First-principles data

crystal  space group  theory  photon energy at which the direct absorption coefficient reaches 1 μm⁻¹ [eV]  calculated absorption threshold measured from the band-gap energy [eV]  photon energy at which the direct absorption coefficient reaches 10 μm⁻¹ [eV]  α_dir(589 nm) [per μm]  ideal PCE at 0.5 μm absorber thickness (direct transitions only) [%]
Li2Mg5H12  #12  r2SCAN shifted to the HSE06 gap  3.74  0.88  4.91  0.00  0.5